Simulation summary

When Ca3MgO4 (Cmmm) (+1.6% uniaxial strain along [001], other dimensions held) is calculated with rigid-ion Morse (force field), the strain energy is 1.969 meV per atom and the uniaxial tensile stress (negative in compression) is 3.043 GPa.
When TiSi4TaC6 (#156) (-1.2% (10-10) biaxial strain) is calculated with PET-OMAD-S (machine-learned potential), the strain energy is 4.396 meV per atom and the average in-plane normal stress (+ tensile, − compressive) is -5.292 GPa.
When Ga7P3As2Sb2 (#160) (+3.6% [11-20]/[0001] shear strain) is calculated with GFN1-xTB (tight binding), the strain energy is 2.192 meV per atom and the shear stress is 0.802 GPa.
When MgPbSn4Se6 (#10) (+2.4% [001]/[010] shear strain) is calculated with HISS, the strain energy is 2.124 meV per atom and the shear stress is 1.039 GPa.
We ran MACE-MPA-0 (machine-learned potential) on rhombohedral GeTe (-0.5% uniaxial deformation along [1-100]) and found that its strain energy is 0.100 meV per atom and its uniaxial tensile stress (negative in compression) is -0.232 GPa.
We ran GGA-PBEsol on RbAg3Te2 (P-3m1) (-0.8% biaxial strain in the (0001) plane) and found that its strain energy is 0.377 meV per atom and its average in-plane normal stress (+ tensile, − compressive) is -0.222 GPa.
When wurtzite GaN (#186) (biaxially strained by +3% in the (11-20) plane, cell otherwise fixed) is calculated with GFN1-xTB (tight binding), the strain energy is 15.94 meV per atom and the average in-plane normal stress (+ tensile, − compressive) is 6.111 GPa.
When BeO (#136) (-2% (110) biaxial strain) is calculated with r²SCAN, the strain energy is 9.626 meV per atom and the average in-plane normal stress (+ tensile, − compressive) is -10.60 GPa.
We ran GFN1-xTB (tight binding) on GeBi4Te7 (#164) (-2.4% uniaxial deformation along [11-20]) and found that its strain energy is 1.931 meV per atom and its uniaxial tensile stress (negative in compression) is -0.902 GPa.
We ran GGA-PBEsol on MgScNO (#123) (-2.4% uniaxial deformation along [001]) and found that its strain energy is 6.544 meV per atom and its uniaxial tensile stress (negative in compression) is -8.470 GPa.
We ran GGA-PBEsol on ScMoN3 (#40) (+3% (100) biaxial strain) and found that its strain energy is 12.76 meV per atom and its average in-plane normal stress (+ tensile, − compressive) is 4.838 GPa.
We ran r²SCAN on Ba2Nb2O7 (#12) (-1.5% uniaxial deformation along [010]) and found that its strain energy is 0.242 meV per atom and its uniaxial tensile stress (negative in compression) is -0.246 GPa.
We ran PET-OMat-S+D3(BJ) (machine-learned potential) on wurtzite MgSe (+2.25% axial strain along [1-100] at fixed cross-section) and found that its strain energy is 2.819 meV per atom and its uniaxial tensile stress (negative in compression) is 1.546 GPa.
We ran r²SCAN on BaSnF6 (#225) (-1.6% (001) biaxial strain) and found that its strain energy is 4.886 meV per atom and its average in-plane normal stress (+ tensile, − compressive) is -2.187 GPa.
When cubic perovskite SrSiO3 (-1.5% uniaxial deformation along [110]) is calculated with rigid-ion Morse (force field), the strain energy is 1.713 meV per atom and the uniaxial tensile stress (negative in compression) is -3.556 GPa.
When InGa4P4Sb (#160) (+6.75% [11-20]/[1-100] shear strain) is calculated with r²SCAN, the strain energy is 15.51 meV per atom and the shear stress is 3.157 GPa.
We ran GGA-PBEsol on Si6CSn2Ge3 (#5) (-1.6% (001) biaxial strain) and found that its strain energy is 5.403 meV per atom and its average in-plane normal stress (+ tensile, − compressive) is -2.695 GPa.
When wurtz-stannite Ag2CdSiS4 (+1.2% [010]/[100] shear strain) is calculated with PBEsol+D3(BJ), the strain energy is 0.089 meV per atom and the shear stress is 0.114 GPa.
We ran GFN1-xTB (tight binding) on InAlPAs (#25) (-0.75% uniaxial deformation along [001]) and found that its strain energy is 0.151 meV per atom and its uniaxial tensile stress (negative in compression) is -0.257 GPa.
When YInAl2N4 (I-4) (+4.5% biaxial strain in the (001) plane) is calculated with r²SCAN, the strain energy is 14.98 meV per atom and the average in-plane normal stress (+ tensile, − compressive) is 3.493 GPa.
When Sr2CuO3 (Immm) (+1% biaxial strain in the (010) plane) is calculated with PET-OMAD-S (machine-learned potential), the strain energy is 1.769 meV per atom and the average in-plane normal stress (+ tensile, − compressive) is 1.907 GPa.
When rock-salt NaBr (+3.38% [110]/[001] shear strain) is calculated with TM, the strain energy is 1.221 meV per atom and the shear stress is 0.487 GPa.
We ran GGA-PBEsol on Cs2SrPb2Se4 (#12) (-1.5% (001) biaxial strain) and found that its strain energy is 2.201 meV per atom and its average in-plane normal stress (+ tensile, − compressive) is -0.681 GPa.
We ran MS2 on RbLi2SbBr6 (#148) (-1.6% (0001) biaxial strain) and found that its strain energy is 2.077 meV per atom and its average in-plane normal stress (+ tensile, − compressive) is -0.596 GPa.
When greenockite (CdS) (+1.5% [0001]/[1-100] shear strain) is calculated with vdW-DF-cx, the strain energy is 0.212 meV per atom and the shear stress is 0.193 GPa.
When CaBi (#194) (+1.6% (0001) biaxial strain) is calculated with vdW-DF3-opt2 (remark: doubtful), the strain energy is 4.345 meV per atom.
We ran r²SCAN on Ag2GaBO4 (I-4) (-0.75% biaxial strain in the (001) plane) and found that its strain energy is 0.499 meV per atom and its average in-plane normal stress (+ tensile, − compressive) is -0.955 GPa.
We ran GGA-PBEsol on MgCdTe2 (#115) (-1.5% (001) biaxial strain) and found that its strain energy is 1.908 meV per atom and its average in-plane normal stress (+ tensile, − compressive) is -0.585 GPa.
When RhAl3S6 (#148) (+1.6% uniaxial deformation along [0001]) is calculated with PET-OMat-S (machine-learned potential), the strain energy is 1.553 meV per atom and the uniaxial tensile stress (negative in compression) is 1.658 GPa.
We ran GGA-PBEsol on cubic BN (-0.5% (111) biaxial strain) and found that its strain energy is 1.026 meV per atom and its average in-plane normal stress (+ tensile, − compressive) is -5.436 GPa.
We ran SG4 on Al3PAs2 (I-4m2) (+2% biaxial strain in the (001) plane) and found that its strain energy is 5.728 meV per atom and its average in-plane normal stress (+ tensile, − compressive) is 2.081 GPa.
When K2NiF4-type Sr2TiO4 (+1.5% [001]/[110] shear strain) is calculated with rigid-ion Morse (force field), the strain energy is 0.472 meV per atom and the shear stress is 0.731 GPa.